{"compound": "amorphous InGaO_x (In/Ga = 1/5)", "system": "O atom (bonded to 3 Ga; 2.54 Å from the defect) at interstitial H (charge -1; as H on metal; nearest metals Ga at 1.6 Å, In at 2.1 Å, Ga at 3.0 Å, Ga at 3.0 Å and Ga at 3.3 Å)", "method": "r²SCAN", "remark": "not checked against measurements; a learned potential made the glass; usually not the lowest form at this charge; without the cell's charged background, about 0.2 eV higher per unit of positive charge; with the core hole its sign may differ", "ΔEB(O 1s, initial state) with respect to the pristine-film O average [eV]": 0.13, "ΔEB(O 1s, initial state) with respect to the same site in the defect-free cell [eV]": -0.09}
{"compound": "amorphous In-Ga-Zn oxide (In:Ga:Zn = 1:3:2)", "system": "O atom (bonded to 2 In and 2 Zn; 3.82 Å from the defect) at interstitial H (charge +1; as a hydroxyl; nearest metals Ga at 2.4 Å, Ga at 2.5 Å, Ga at 2.5 Å, Zn at 2.6 Å and In at 3.1 Å)", "method": "r²SCAN", "remark": "not checked against measurements; a learned potential made the glass; without the cell's charged background, about 0.2 eV higher per unit of positive charge; with the core hole its sign may differ", "ΔEB(O 1s, initial state) with respect to the pristine-film O average [eV]": -0.21, "ΔEB(O 1s, initial state) with respect to the same site in the defect-free cell [eV]": 0.31}
{"compound": "amorphous phase of In-Ga-Zn-O with 2:1:1 cation stoichiometry", "system": "O atom (bonded to 3 In and 1 Zn; 3.85 Å from the defect) at an O vacancy with one H 2.1 Å away (charge -1; as H on metal; the missing O was bonded to 2 In and 1 Ga; the metals nearest to the vacant site are Ga at 1.5 Å, In at 1.7 Å, In at 2.3 Å, Ga at 3.8 Å and In at 3.9 Å)", "method": "r²SCAN", "remark": "not checked against measurements; a learned potential made the glass; metals trap two of the electrons, and in HSE06 such forms are almost never as stable as charge +1; without the cell's charged background, about 0.2 eV higher per unit of positive charge; with the core hole its sign may differ", "ΔEB(O 1s, initial state) with respect to the pristine-film O average [eV]": 0.26, "ΔEB(O 1s, initial state) with respect to the same site in the defect-free cell [eV]": -0.02}
{"compound": "amorphous Ga-Zn oxide (Ga:Zn = 1:1)", "system": "O atom (bonded to 2 Ga and 1 Zn; 2.57 Å from the defect) at an O vacancy with one H 2.2 Å away (charge -1; as H on metal; the missing O was bonded to 2 Ga and 2 Zn; the metals nearest to the vacant site are Ga at 1.4 Å, Ga at 1.6 Å, Zn at 2.1 Å, Zn at 2.6 Å and Zn at 2.7 Å)", "method": "r²SCAN", "remark": "not checked against measurements; a learned potential made the glass; metals trap two of the electrons; without the cell's charged background, about 0.2 eV higher per unit of positive charge; with the core hole its sign may differ", "ΔEB(O 1s, initial state) with respect to the pristine-film O average [eV]": -0.35, "ΔEB(O 1s, initial state) with respect to the same site in the defect-free cell [eV]": -0.37}
{"compound": "amorphous GaZnO_x (Ga/Zn = 1/5)", "system": "O atom (bonded to 1 Ga and 2 Zn; 3.06 Å from the defect) at an O vacancy (charge +2; the missing O was bonded to 1 Ga and 3 Zn; nearest metals Zn at 2.0 Å, Zn at 2.4 Å, Zn at 2.6 Å, Ga at 2.6 Å and Zn at 3.0 Å)", "method": "r²SCAN", "remark": "not checked against measurements; a learned potential made the glass; without the cell's charged background, about 0.2 eV higher per unit of positive charge; with the core hole its sign may differ", "ΔEB(O 1s, initial state) with respect to the pristine-film O average [eV]": -0.47, "ΔEB(O 1s, initial state) with respect to the same site in the defect-free cell [eV]": 0.07}
{"compound": "amorphous phase of In-Ga-Zn-O with 1:4:1 cation stoichiometry", "system": "O atom (bonded to 2 Ga and 1 Zn; 3.67 Å from the defect) at interstitial H (charge -1; as a hydroxyl; nearest metals Ga at 2.5 Å, Zn at 2.5 Å, Ga at 2.5 Å, Ga at 2.5 Å and Ga at 2.7 Å)", "method": "r²SCAN", "remark": "not checked against measurements; a learned potential made the glass; metals trap two of the electrons, and in HSE06 such forms are almost never as stable as charge +1; includes a lasting rearrangement of the glass; without the cell's charged background, about 0.2 eV higher per unit of positive charge; with the core hole its sign may differ", "ΔEB(O 1s, initial state) with respect to the pristine-film O average [eV]": -0.38, "ΔEB(O 1s, initial state) with respect to the same site in the defect-free cell [eV]": 0.14}
{"compound": "amorphous In-Ga-Zn oxide (In:Ga:Zn = 3:1:2)", "system": "O atom (bonded to 2 In and 2 Zn; 3.42 Å from the defect) at an O vacancy holding one H (charge -1; as H on metal; the missing O was bonded to 1 In, 1 Ga and 2 Zn; nearest metals Ga at 2.0 Å, Zn at 2.1 Å, Zn at 2.1 Å, In at 2.5 Å and Ga at 3.3 Å)", "method": "r²SCAN", "remark": "not checked against measurements; a learned potential made the glass; it may ionize in a larger cell; metals trap two of the electrons, and in HSE06 such forms are almost never as stable as charge +1; without the cell's charged background, about 0.2 eV higher per unit of positive charge; with the core hole its sign may differ", "ΔEB(O 1s, initial state) with respect to the pristine-film O average [eV]": 0.53, "ΔEB(O 1s, initial state) with respect to the same site in the defect-free cell [eV]": -0.13}
{"compound": "am-In₂O₃", "system": "O atom (bonded to 4 In; 3.36 Å from the defect) (the lower in shift of 2 such) at an O vacancy with one H 2.1 Å away (charge -1; as H on metal; the missing O was bonded to 3 In; the metals nearest to the vacant site are In at 1.6 Å, In at 1.8 Å, In at 2.1 Å, In at 3.6 Å and In at 3.8 Å)", "method": "r²SCAN", "remark": "not checked against measurements; a learned potential made the glass; it may ionize in a larger cell; metals trap two of the electrons, and in HSE06 such forms are almost never as stable as charge +1; without the cell's charged background, about 0.2 eV higher per unit of positive charge; with the core hole its sign may differ", "ΔEB(O 1s, initial state) with respect to the pristine-film O average [eV]": -0.26, "ΔEB(O 1s, initial state) with respect to the same site in the defect-free cell [eV]": -0.07}
{"compound": "amorphous phase of In-Ga-Zn-O with 10:1:1 cation stoichiometry", "system": "O atom (bonded to 4 In; 3.85 Å from the defect) at interstitial H (charge +1; as a hydroxyl; nearest metals In at 2.6 Å, In at 2.6 Å, Zn at 2.7 Å, In at 2.8 Å and In at 3.3 Å)", "method": "r²SCAN", "remark": "not checked against measurements; a learned potential made the glass; without the cell's charged background, about 0.2 eV higher per unit of positive charge; with the core hole its sign may differ", "ΔEB(O 1s, initial state) with respect to the pristine-film O average [eV]": -0.07, "ΔEB(O 1s, initial state) with respect to the same site in the defect-free cell [eV]": 0.26}
{"compound": "amorphous InZnO_x (In/Zn = 1/5)", "system": "O atom (bonded to 4 Zn; 2.67 Å from the defect) at interstitial H (charge -1; as a hydroxyl; nearest metals Zn at 2.4 Å, Zn at 2.4 Å, Zn at 2.4 Å, Zn at 2.6 Å and Zn at 2.7 Å)", "method": "r²SCAN", "remark": "not checked against measurements; a learned potential made the glass; metals trap two of the electrons, and in HSE06 such forms are almost never as stable as charge +1; includes a lasting rearrangement of the glass; without the cell's charged background, about 0.2 eV higher per unit of positive charge; with the core hole its sign may differ", "ΔEB(O 1s, initial state) with respect to the pristine-film O average [eV]": -0.18, "ΔEB(O 1s, initial state) with respect to the same site in the defect-free cell [eV]": 0.34}
{"compound": "amorphous phase of In-Ga-Zn-O with 3:1:1 cation stoichiometry", "system": "O atom (bonded to 2 In and 1 Zn; to 2 In and 2 Zn without the defect; 3.37 Å from the defect) at an O vacancy (charge 0; the missing O was bonded to 2 In and 2 Zn; nearest metals Zn at 1.5 Å, In at 1.9 Å, In at 2.3 Å, Zn at 2.3 Å and Zn at 3.5 Å)", "method": "r²SCAN", "remark": "not checked against measurements; a learned potential made the glass; it may ionize in a larger cell; with the core hole its sign may differ", "ΔEB(O 1s, initial state) with respect to the pristine-film O average [eV]": -0.26, "ΔEB(O 1s, initial state) with respect to the same site in the defect-free cell [eV]": -0.16}
{"compound": "amorphous GaZnO_x (Ga/Zn = 5/1)", "system": "O atom (bonded to 3 Ga; 2.34 Å from the defect) at an O vacancy (charge +2; the missing O was bonded to 3 Ga; nearest metals Ga at 2.2 Å, Ga at 2.4 Å, Ga at 2.5 Å, Ga at 2.5 Å and Ga at 2.8 Å)", "method": "r²SCAN", "remark": "not checked against measurements; a learned potential made the glass; includes a lasting rearrangement of the glass; without the cell's charged background, about 0.2 eV higher per unit of positive charge; with the core hole its sign may differ", "ΔEB(O 1s, initial state) with respect to the pristine-film O average [eV]": 0.82, "ΔEB(O 1s, initial state) with respect to the same site in the defect-free cell [eV]": 0.55}